Simulation summary

r2SCAN+rVV10 gives the reaction O-Si(SiCl3)Cl2* + Me2NNH2 → O-Si(SiCl3)Cl(NHNMe2)* + HCl (co-reactant's ligand exchange; following O-H* + Si2Cl6 → O-Si(SiCl3)Cl2* + HCl; the grafted Si is bonded to one O of the surface; SiCl3 = trichlorosilyl) on α-cristobalite SiO2(101) with a single-silanol surface concentration of 4.9 × 10¹⁴ cm⁻² (computational cell spanning 1.63 nm^2) an ε_HOMO of the starting slab relative to the vacuum level of -7.78 eV, a slab LUMO energy relative to vacuum before the reaction step of -1.76 eV, a highest occupied level of the slab relative to the vacuum level after the reaction and removal of any gaseous product of -6.23 eV and an energy of the slab's lowest unoccupied state relative to the vacuum level after reaction and removal of any gas-phase product of -1.48 eV.